First-principles data

compound; system; theory; remark; infrared intensity (per cell, field normal to the surface) [km/mol]
OH-terminated α-cristobalite SiO2(101) with 4.9 single Si-OH groups per nm²; band of the symmetric Al-C stretch of CH3 bonded to Al (one mode per cell) at the reacting site after the step Hf-O-H* + AlMe3 → Hf-O-AlMe2* + CH4 (earlier: HfCl4 binds at O-H and loses Cl as HCl, then H2O replaces the grafted group's Cl with OH, releasing HCl (three times)), computational cell 1.6 nm² in area; rev-vdW-DF2; "not checked against measurements; the product may have lower forms"; 5.7
β-Si3N4(0001) covered with NH2 (6.0 nm⁻²) and NH (6.0 nm⁻²); band of the Si-N stretch of NH2 bonded to Si (2 modes per cell) at the reacting site before the step N-H* + SiMe2(NMe2)2 → N-SiMe2(NMe2)* + HNMe2, computational cell 1.5 nm² in area; rev-vdW-DF2; not checked against measurements; 40
otherwise hydrogen-covered silicon (110) face; band of the Si-H stretch of SiH bonded to three Si (2 modes per cell) beside the reacting site before the step SiH3Cl(g) → SiH3* + Cl* (at two bonded surface atoms (bare Si and bare Si)), computational cell 1.3 nm² in area; PBEsol; not checked against measurements; 14
amorphous InGaZnO4 surface model (OH coverage = 6.9 nm⁻²); band of the C-H stretch of CH bonded to two C and O (one mode per cell) at the reacting site after the step O-AlMe(OiPr)* + H2O → O-Al(OH)(OiPr)* + CH4 (earlier: AlMe2(OiPr) monomer binds at O-H and loses Me as CH4), computational cell 1.2 nm² in area; rev-vdW-DF2; "not checked against measurements; one small patch, and a learned potential made the glass; the product may have lower forms"; 0.2
bare ruthenium (0001) substrate; band of the rock of CH3 bonded to C (4 modes per cell) at the reacting site after the step ZnEt* → Zn* + Et* (earlier: ZnEt2 dissociates at its bond to Et), computational cell 1.0 nm² in area; rev-vdW-DF2; "not checked against measurements; the product may have lower forms"; 0.4